Q: What does HSE06 give for V_O with 2 added H near the a-HfO2/a-InGaZn4O7 interface (d_int = 1.0 Å (in a-HfO2, from interface #1)) (remark: one site in one model)?
A: The total spin magnetisation in charge state +1 is 1 μB and the largest atomic Hirshfeld spin population, on Zn, charge state +1 is 0.20 μB.

Task: estimate the HSE06 result for a Si vacancy near the interface of pseudomorphic Si0.75Ge0.25 on Si(001) (7.6 Å into the Si0.75Ge0.25 from interface 1, at a site bonded to 1 Ge + 3 Si) (remark: one site in one model).
Answer: total spin magnetisation in charge state -2 0.00 μB and shortest interatomic distance across the vacant site, Si-Ge, for charge state q = -2 2.67 Å

Q: What does RPBE-D3(0) on r2SCAN+rVV10 geometries give for one S atom on free-standing monolayer h-BN with a single N vacancy (the relaxed defect's two sides differ, and one is called the upper, where it lands from above)?
A: The total spin magnetic moment is 1 μB.

Task: estimate the HSE06 result for V_O with added F near the a-HfO2/a-SiO2 interface (d_int = 0.3 Å (in a-HfO2, from interface #1)) (remark: one site in one model).
Answer: total spin magnetisation in charge state -1 0.00 μB, d_min of the F atom (bond to Hf, q = -1) 2.088 Å and IAO charge on the fluorine atom (q = -1) -0.48 e

Q: What does HSE06 give for Ga-site Bi in free-standing GaS single layer (remark: such sites, shapes and spins missed their lab check)?
A: The total magnetic moment (spin only) in charge state 0 is 0.0 μB, the dNN(Bi–S), q = 0 is 2.67 Å, the QB(Bi) at q = 0 is 0.95 e, the total magnetic moment (spin only) in charge state -1 is 1 μB, the dNN(Bi–S), q = -1 is 2.71 Å and the QB(Bi) at q = -1 is 0.65 e.

Q: What does HSE06 give for O-vacancy defect near the interface between GeO2 and Ge(001) (0.8 Å on the Ge side of interface 2, site bonded to 2 Ge atoms) (remark: one site in one model)?
A: The total spin magnetisation in charge state 0 is 0.00 μB and the minimum germanium–germanium separation across the vacancy in the 0 charge state is 2.67 Å.

Task: estimate the HSE06 result for a near-interface O vacancy with Cl incorporated in an amorphous Al2O3/bixbyite In2O3(001) stack (d_int = 1.9 Å (in a-Al2O3, from interface #1)) (remark: one site in one model).
Answer: total spin magnetisation in charge state +1 0.00 μB, d_min of the Cl atom (bond to Al, q = +1) 2.191 Å and IAO charge on the chlorine atom (q = +1) -0.14 e

Q: What does HSE06 give for In_S in free-standing monolayer 2H-MoS2 (remark: such sites, shapes and spins missed their lab check)?
A: The total magnetic moment (spin only) in charge state -1 is 2 μB, the dNN(In–Mo), q = -1 is 3.32 Å and the QB(In) at q = -1 is 0.50 e.

Task: estimate the HSE06 result for H_i near the SiO2/Si0.75Ge0.25(001) interface, Si0.75Ge0.25 coherently strained to Si (1.0 Å into the Si0.75Ge0.25 from interface 2, bonded to 1 O at charge +1, bonded to 1 Si at charge -1) (remark: one site in one model).
Answer: total spin magnetisation in charge state 0 1 μB, d_min of the H atom (bond to Si, q = 0) 1.544 Å, IAO charge on the hydrogen atom (q = 0) -0.13 e and largest atomic Hirshfeld spin population, on Si, charge state 0 0.32 μB

Q: What does HSE06 give for the hydrogen interstitial (H_i) in the vicinity of the interface between HfO2/SiO2 and Si0.75Ge0.25(001) coherently strained to silicon (0.4 Å into Si0.75Ge0.25 from its (001) underside (interface 4, with SiO2), Si coordination 2 at defect charge +1 and 1 at defect charge -1) (remark: one site in one model; its depth differs with its charge)?
A: The total spin magnetisation in charge state -1 is 0.00 μB, the d_min of the H atom (bond to Si, q = -1) is 1.462 Å and the IAO charge on the hydrogen atom (q = -1) is -0.16 e.

Q: What does HSE06 give for a Si dangling bond (backed by two N and one O) near the interface of SiO2 on Si3N4 (d_int = 0.7 Å (in a-Si3N4, from interface #2)) (remark: one site in one model; its depth differs with its charge)?
A: The total spin magnetisation in charge state +1 is 0.00 μB, the d_min of the Si atom (bond to O, q = +1) is 1.589 Å and the IAO charge on the silicon atom (q = +1) is 1.56 e.

Q: What does HSE06 give for O_i near the a-SiO2/a-InGaZnO4 interface (within amorphous InGaZnO4, 1.1 Å off interface 2, attached to 3 In in charge state q = +2, to 1 Ga and 2 Zn in charge state q = -2) (remark: one site in one model; the defect moves or rebonds away from this site)?
A: The total spin magnetisation in charge state +1 is 1 μB, the d_min of the O atom (bond to In, q = +1) is 2.098 Å, the IAO charge on the oxygen atom (q = +1) is -0.86 e and the largest atomic Hirshfeld spin population, on O, charge state +1 is 0.54 μB.

Task: estimate the HSE06 result for bismuth substituting for selenium in a free-standing black-phosphorus-like puckered SnSe monolayer (remark: such sites, shapes and spins missed their lab check).
Answer: total magnetic moment (spin only) in charge state +2 1 μB, dNN(Bi–Sn), q = +2 2.98 Å, QB(Bi) at q = +2 -0.05 e, total magnetic moment (spin only) in charge state +1 0.0 μB, dNN(Bi–Sn), q = +1 2.96 Å and QB(Bi) at q = +1 -0.23 e

Q: What does HSE06 give for interstitial H near the interface of ZrO2/SiO2 on Si(001) (6.5 Å into the Si from interface 1, the upper (001) face of Si against SiO2, bonded to 2 Si at charge +1, bonded to 1 Si at charge -1) (remark: one site in one model)?
A: The total spin magnetisation in charge state 0 is 1 μB, the d_min of the H atom (bond to Si, q = 0) is 1.617 Å, the IAO charge on the hydrogen atom (q = 0) is -0.11 e and the largest atomic Hirshfeld spin population, on Si, charge state 0 is 0.19 μB.

Q: What does HSE06 give for interstitial H near the interface of HfO2/SiO2 on Si(110) (2.7 Å into the amorphous SiO2 from interface 3, the second interface of SiO2 with HfO2, bonded to 1 O at charge +1, bonded to 1 Hf at charge -1) (remark: one site in one model; its depth differs with its charge)?
A: The total spin magnetisation in charge state +1 is 0.00 μB, the d_min of the H atom (bond to O, q = +1) is 0.968 Å and the IAO charge on the hydrogen atom (q = +1) is 0.41 e.

Task: estimate the HSE06 result for the Si-for-C substitution in the near-interface region of SiO2 on polar-oriented 4H-SiC (1.1 Å beneath the SiO2-covered (0001) Si face of 4H-SiC, interface 1, site coordinated to 4 Si) (remark: one site in one model).
Answer: total spin magnetisation in charge state +2 0.00 μB, d_min of the Si atom (bond to O, q = +2) 1.82 Å and IAO charge on the silicon atom (q = +2) 0.21 e

Task: estimate the HSE06 result for a regular Si-Si bond near the interface of SiO2 on Si(001) under 1.5% biaxial compression (d = 1.6 Å into Si from interface 1, site coordinated by 1 O and 3 Si atoms) (remark: one site in one model).
Answer: total spin magnetisation in charge state 0 0.00 μB and minimum silicon–silicon separation across the vacancy in the 0 charge state 2.33 Å

Q: What does HSE06 give for O-vacancy defect near the interface between Al2O3 and Ge(001) (interface 1: Al2O3/top Ge(001) face, depth into amorphous Al2O3: 3.5 Å, site coordination: 3 Al) (remark: one site in one model)?
A: The total spin magnetisation in charge state 0 is 0.00 μB and the minimum aluminum–aluminum separation across the vacancy in the 0 charge state is 3.00 Å.

Task: estimate the rev-vdW-DF2 on r2SCAN+rVV10 geometries result for a single S atom on freestanding pristine hexagonal 2L-SiO2 (as landed).
Answer: total spin magnetic moment 2 μB

Q: What does HSE06 give for V_O with added H near the a-Al2O3/a-InGaZnO4 interface (d_int = 5.1 Å (in a-Al2O3, from interface #2)) (remark: one site in one model)?
A: The total spin magnetisation in charge state +1 is 0.00 μB, the d_min of the H atom (bond to Al, q = +1) is 1.581 Å and the IAO charge on the hydrogen atom (q = +1) is -0.27 e.

Q: What does HSE06 give for oxygen substituting for selenium in a free-standing black-phosphorus-like puckered GeSe monolayer (remark: such sites, shapes and spins missed their lab check)?
A: The total magnetic moment (spin only) in charge state +2 is 0.0 μB, the dNN(O–Ge), q = +2 is 1.87 Å, the QB(O) at q = +2 is -1.31 e, the total magnetic moment (spin only) in charge state 0 is 0.0 μB, the dNN(O–Ge), q = 0 is 1.94 Å and the QB(O) at q = 0 is -1.32 e.

Q: What does HSE06 give for Hf-site Cr in free-standing 1T-HfSe2 single layer (remark: such sites, shapes and spins missed their lab check)?
A: The total magnetic moment (spin only) in charge state -1 is 3 μB, the dNN(Cr–Se), q = -1 is 2.60 Å and the QB(Cr) at q = -1 is 1.28 e.

Task: estimate the r²SCAN result for an extra Sn atom in amorphous SiOₓ with x = 1.5 (in charge state 0, mean value across supercells) (remark: the glass is a bond-switching model).
Answer: initial-state total magnetic moment for migration 1 μB, shortest interatomic distance to Sn in the initial state of migration 2.33 Å and strain energy of the glass in the initial state of migration 2.18 eV

Task: estimate the HSE06+D3(BJ) result for an O dangling bond (backed by one Al) near the interface of amorphous Al2O3 on monolayer MoS2 (0.3 Å into the amorphous Al2O3 from interface 2) (remark: one site in one model; the carrier is trapped on other atoms nearby).
Answer: total spin magnetisation in charge state 0 1 μB, d_min of the O atom (bond to S, q = 0) 1.65 Å, IAO charge on the oxygen atom (q = 0) -0.83 e and largest atomic Hirshfeld spin population, on Mo, charge state 0 0.44 μB

Q: What does HSE06 give for oxygen vacancy near the a-Al2O3/a-In3GaZn2O8 interface (d = 5.2 Å from interface 2 into a-Al2O3, local coordination 3 × Al) (remark: one site in one model)?
A: The total spin magnetisation in charge state 0 is 0.00 μB and the minimum aluminum–aluminum separation across the vacancy in the 0 charge state is 2.66 Å.

Q: What does HSE06 give for 1T-SnS2 (monolayer, free-standing), defect: Bi adatom (remark: such sites, shapes and spins missed their lab check)?
A: The total magnetic moment (spin only) in charge state +2 is 1 μB, the dNN(Bi–S), q = +2 is 2.55 Å, the vertical height of Bi above the outermost atomic layer of the monolayer, charge state +2 is 1.92 Å, the QB(Bi) at q = +2 is 1.06 e, the total magnetic moment (spin only) in charge state +1 is 0.0 μB and the dNN(Bi–S), q = +1 is 2.69 Å.

Q: What does RPBE-D3(0) on r2SCAN+rVV10 geometries give for one NO on free-standing 1L h-BN with a ring hexavacancy (6 edge atoms, one H each) (physisorbed) (remark: the molecule can also react with the sheet)?
A: The total spin magnetic moment is 1 μB.

Task: estimate the HSE06 result for S-site Ge in free-standing 1T-HfS2 single layer (remark: a carrier spreads over the cell; such sites, shapes and spins missed their lab check).
Answer: total magnetic moment (spin only) in charge state +1 1 μB, dNN(Ge–S), q = +1 2.47 Å, vertical height of Ge above the outermost atomic layer of the monolayer, charge state +1 0.82 Å and QB(Ge) at q = +1 0.30 e

Q: What does HSE06 give for an O vacancy with added H near the interface of amorphous HfO2 on amorphous In2O3 (0.6 Å into the amorphous In2O3 from interface 1) (remark: one site in one model; the passivant doesn't stay bonded at the defect)?
A: The total spin magnetisation in charge state +2 is 1 μB, the d_min of the H atom (bond to O, q = +2) is 0.984 Å, the IAO charge on the hydrogen atom (q = +2) is 0.38 e and the largest atomic Hirshfeld spin population, on In, charge state +2 is 0.27 μB.

Q: What does HSE06 give for a Si₂Ge≡Ge• centre near the SiO2/relaxed Si0.5Ge0.5(001) interface (d_int = 0.5 Å (in Si0.5Ge0.5, from interface #2)) (remark: one site in one model)?
A: The total spin magnetisation in charge state -1 is 0.00 μB, the d_min of the Ge atom (bond to Si, q = -1) is 2.394 Å and the IAO charge on the germanium atom (q = -1) is -0.30 e.

Q: What does HSE06 give for Ni_Se in free-standing monolayer 2H-MoSe2 (remark: may be a broken-symmetry spin state; such sites, shapes and spins missed their lab check)?
A: The total magnetic moment (spin only) in charge state 0 is 0.0 μB.

Q: What does HSE06 give for V_Si near the Si4O5N2/Si(001) interface (3.3 Å on the Si side of interface 2, site bonded to 4 Si atoms) (remark: one site in one model)?
A: The total spin magnetisation in charge state 0 is 0.00 μB and the minimum silicon–silicon separation across the vacancy in the 0 charge state is 2.53 Å.